{"formula": "AlCl₃ adsorbed at the bare (001) face of monoclinic WO₃", "case": "coverage 0.92 per nm², intact", "xc": "ωB97M-V//r2SCAN+rVV10", "remark": "not checked against measurements", "adsorption energy relative to ½ Al₂Cl₆ [eV]": -1.35}
{"formula": "C adsorbed on Pd(111)", "case": "1.7 C atoms/nm², most stable site", "xc": "r2SCAN+rVV10 on rescaled rev-vdW-DF2 geometries", "remark": "the same calculation in rev-vdW-DF2 missed its lab check on pure metals", "adsorption energy of carbon with respect to gaseous CH₄ less 2 H₂ (negative values are exothermic) [eV]": 1.93}
{"formula": "AlMe3 adsorbed on Ru(0001), with a full layer of H in fcc hollows", "case": "coverage 0.99 per nm², intact", "xc": "r2SCAN+rVV10", "remark": "not checked against measurements", "adsorption energy with respect to half a free trimethylaluminium dimer [eV]": -0.05}
{"formula": "clean Si(001)-2×1, with its top layer of As", "case": "reaction InCH3(g) → InCH3* (adsorption of a growth species), 2.36 nm² cell", "xc": "rev-vdW-DF2//r2SCAN+rVV10", "remark": "not checked against measurements", "adsorption energy E_ad (more negative means stronger binding) [eV]": -1.02}
{"formula": "B* on Al-terminated Al₃Ta(110)", "case": "1.4 B atoms/nm², most stable site", "xc": "r2SCAN+rVV10 on rescaled rev-vdW-DF2 geometries", "remark": "the same calculation in rev-vdW-DF2 missed its lab check on pure metals", "adsorption energy for BH₃(g) + * → B* + 3/2 H₂(g) (negative if exothermic) [eV]": 0.72}
{"formula": "AlMe2Cl on the clean (0001) surface of cobalt", "case": "coverage 1.19 per nm², intact", "xc": "r2SCAN+rVV10", "remark": "this method missed its lab check; partly dissociated, with a bond stretched by over 18%; at best metastable, as a reacted form is lower in r2SCAN+rVV10", "adsorption energy referenced to ½ [Me2AlCl]2 [eV]": -1.04}
{"formula": "single Cl₂ molecule on freestanding monolayer h-BN with a pore formed by removing one N atom and its three neighbors and replacing the 6 edge atoms with O", "xc": "rev-vdW-DF2 on r2SCAN+rVV10 geometries", "remark": "r2SCAN+rVV10 missed its lab check on the few such cases measured", "energy of the physisorbed state relative to the separated adsorbate and surface [eV]": -0.265, "energy in the potential well inside the pore with respect to the isolated gas species [eV]": 1.26}
{"formula": "AlMe2Cl adsorbed on hydroxylated wurtzite ZnO(10-10), with 3.0 terminal OH, 3.0 bridging OH and 3.0 H2O per nm²", "case": "coverage 0.75 per nm², intact", "xc": "r2SCAN+rVV10", "remark": "not checked against measurements; a bond of the surface opens", "adsorption energy referenced to ½ [Me2AlCl]2 [eV]": -1.36}
{"formula": "AlMe2Cl adsorbed on Ir(111), with a quarter layer of O in fcc hollows (2×2)", "case": "coverage 0.98 per nm², intact", "xc": "vdW-DF2", "remark": "not checked against measurements; at best metastable, as a reacted form is lower in r2SCAN+rVV10", "adsorption energy referenced to ½ [Me2AlCl]2 [eV]": -0.99}
{"formula": "AlMe2Cl adsorbed on dried amorphous SiO2, with strained, exposed Si and 1.4 free OH per nm²", "case": "coverage 0.69 per nm², intact", "xc": "ωB97M-V//r2SCAN+rVV10", "remark": "the same calculation in r2SCAN+rVV10 missed its lab check; one small patch, and a learned potential made the glass; the surface is metastable, as it has a lower form; at best metastable, as a reacted form is lower in r2SCAN+rVV10", "adsorption energy referenced to ½ [Me2AlCl]2 [eV]": -1.06}
{"formula": "one Xe atom on free-standing monolayer h-BN with a six-atom hole (one ring) whose 6 rim atoms each carry one H", "xc": "rev-vdW-DF2 on r2SCAN+rVV10 geometries", "remark": "r2SCAN+rVV10 missed its lab check on the few such cases measured", "energy of the physisorbed state relative to the separated adsorbate and surface [eV]": -0.154}
{"formula": "H adsorbed on Pt(111)", "case": "2.1 H atoms/nm², most stable site", "xc": "r2SCAN+rVV10 on rescaled rev-vdW-DF2 geometries", "remark": "the same calculation in rev-vdW-DF2 missed its lab check on pure metals", "energy change per hydrogen atom adsorbed from H₂ gas (negative if energy is released) [eV]": -0.61}